Calculated properties

Within DFT-LDA, orthorhombic HfTi3O8 [#71] (remark: doubtful: it includes the strain energy of another functional's geometry) is found to have a ΔH_mix relative to TiO2 (P42/mnm) and HfO2 (P42/mnm) of 18.48 meV per atom.
orthorhombic Hf3TiO8 [#71] was studied in DFT-LDA (remark: doubtful: it includes the strain energy of another functional's geometry), where its ΔH_mix relative to TiO2 (P42/mnm) and HfO2 (P42/mnm) equals 19.25 meV per atom.